First-principles data

Q: What does r2SCAN on r2SCAN+rVV10 geometries give for a C atom (in C3H9Si; bonded to 3 H and Si; one of 3 alike) of the adsorbed product of the step SiHMe3 → SiMe3* + H* on clean Cu(111) surface (coverage 1.14 per nm²) (remark: the product may have lower forms)?
A: The Bader charge of C (ground state) is -0.72 e, the Bader charge of C (with the core hole, counting its charge) is -1.39 e and the adsorbate's gain of Bader electrons with the core hole (which overstates the charge transfer) is 0.48.

Task: estimate the r2SCAN on r2SCAN+rVV10 geometries result for a C atom (bonded to 3 H and N; one of 4 alike) of intact adsorbed Zr(NEtMe)4 on clean Ru(0001) surface (coverage 0.63 per nm²).
Answer: Bader charge of C (ground state) 0.27 e, Bader charge of C (with the core hole, counting its charge) -0.80 e, adsorbate's gain of Bader electrons with the core hole (which overstates the charge transfer) 0.57 and range of the initial-state C 1s shifts over the like atoms (highest less lowest) 0.32 eV